DFT results

| Formula | Space group | System | Functional | Remark | Result |
|---|---|---|---|---|---|
| Zr4NiPtGe2Si2 | Cm | - | r2SCAN+rVV10 | - | density of states within about 0.2 eV of the Fermi level 0.461 states/eV per atom |
| Lu2AsSb | R-3m | at the lattice parameters of Y2AsSb | r²SCAN | - | density of states within about 0.2 eV of the Fermi level 0.104 states/eV per atom |
| Mg2Ni2Si3 | C2/m | +2% uniaxial strain along [100], other dimensions held | r²SCAN | - | density of states within about 0.2 eV of the Fermi level 0.284 states/eV per atom; energy relative to the unstrained cell 3.258 meV/atom; uniaxial stress, positive in tension 3.746 GPa |
| Ca2LiZn3Al4 | P-4m2 | - | r²SCAN | doubtful | density of states within about 0.2 eV of the Fermi level 0.369 states/eV per atom |
| Ni3Ag2In | C2 | under 20 GPa pressure | GGA-PBEsol | - | density of states within about 0.2 eV of the Fermi level 0.652 states/eV per atom |
| IrCu6 | R-3m | - | GAM | - | density of states within about 0.2 eV of the Fermi level 0.466 states/eV per atom |
| titanium disulfide | P4_2/mnm | - | MS2 | - | density of states within about 0.2 eV of the Fermi level 0.062 states/eV per atom |
| Ta2Cr3C2N3 | P3m1 | - | rSCAN | - | density of states within about 0.2 eV of the Fermi level 0.241 states/eV per atom |